The recoil ejection of H2O from the surface of α-quartz SiO2(0001) (9.7 geminal Si–OH per nm²) modified with HCl at 4.2 nm⁻² (kick along the outward normal to the group H2O as a whole, which has 1 O-Si bond to the surface and whose O lies 3.30 Å below the highest atom, 1.44 nm² cell at 0 K) was studied in r²SCAN+rVV10 on r²SCAN geometries (remark: not checked against measurements), where its frozen-geometry removal energy E_rem of neutral H2O equals 4.63 eV.

Within HSE06 ΔSCF on r²SCAN+rVV10 geometries, a surface Hf atom (bonded to 6 O, and to N of the adsorbate; 1.8 Å below the adsorbate-free surface's top heavy atom; one of 2 alike) beside the adsorbed product of the step O-H* + Sb(NMe2)3 → O-Sb(NMe2)2* + HNMe2 on (-111)-oriented monoclinic HfO2 after surface hydroxylation (2.3 × 10¹⁴ terminal and 2.3 × 10¹⁴ bridging OH groups/cm²) (coverage 0.76 per nm²) (remark: its lab check passed, but had no case like this; its calibration, in a metal, may not carry over; the product may have lower forms; less sure, as electrons probably drifted into a level that the hole pulls down; less sure for a transition metal in a compound) is found to have a Hf 4f7/2 binding energy (referenced to the vacuum level of the adsorbate-free surface, calibrated to one measured line) of 21.33 eV.